Calculated properties

formula	symmetry	theory	mass of F2 liberated in step 1 per unit mass of starting material [%]
MnAlF7	Imma, no. 74	r2SCAN	8.8